Task: estimate the HSEsol result for a Bi_In center (4-fold site) in Pt3In7 (Im-3m, #229) (site fraction 1/28).
Answer: electronic density of states near the Fermi level (within about 0.4 eV) 0.202 states/eV per atom

Task: estimate the PBEsol+SOC result for Cu substituting for Fe in Yb2FeS4 (I41/amd) (1 in 4) (remark: doubtful; 4f moments left out).
Answer: electronic density of states near the Fermi level (within about 0.4 eV) 0.393 states/eV per atom, total spin magnetic moment of the cell 12.98 Bohr magnetons, largest atomic spin magnetic moment 3.294 Bohr magnetons and largest magnitude of the atomic orbital moment μL 0.089 Bohr magnetons

Q: What does HSE12s give for Si4C(1 1 0) surface (I4_1/amd, #141) (slab thickness = 9.9 Å)?
A: The electronic density of states near the Fermi level (within about 0.2 eV) is 0.172 states/eV per atom.

Task: estimate the DFT-PBEsol result for the (010) surface of LaN2 (C2/c) (8.2 Å film).
Answer: electronic density of states near the Fermi level (within about 0.2 eV) 0.586 states/eV per atom

Q: What does rev-vdW-DF2 give for MgNiP (P6_3/mmc, #194)?
A: The electronic density of states near the Fermi level (within about 0.4 eV) is 0.463 states/eV per atom.

Q: What does DFT-HSE06 give for a Pb_Cu center in ordered CuIn0.5Ga0.5S2 (I-42m, #121) (site fraction 1/8) (remark: doubtful: it includes the strain energy of another functional's geometry)?
A: The energy of substitution is 2.66 eV.

Q: What does vdW-DF3-opt1 give for Ta2TiC3 (Pmmm, #47)?
A: The electronic density of states near the Fermi level (within about 0.4 eV) is 0.318 states/eV per atom.

Task: estimate the optB88-vdW result for a Ta_Sc center in ScPt2Si2 (P4/nmm, #129) (site fraction 1/8) (remark: doubtful: it includes the strain energy of another functional's geometry).
Answer: energy of substitution 2.43 eV